Compound & Case & Functional & Remark & Log10 of the rate constant of molecular desorption in s⁻¹ (150 °C) \\
\hline
methylated amorphous SiO2 (a model of SiOCH), with 2.8 Si-CH3 and 1.4 OH per nm² & (2,4-dimethylpentadienyl)(ethylcyclopentadienyl)ruthenium adsorbed on a full inhibitor layer of (dimethylamino)trimethylsilane (bound by SiMe3(NMe2) + H* → SiC3H9* + C2H7N; 0.7 per nm²), 1.45 nm² cell & transition-state theory on r²SCAN+rVV10 & not checked against measurements; one patch of a glass that a learned potential made; the slab may have a lower form; with estimated vibrations & 11.9 \\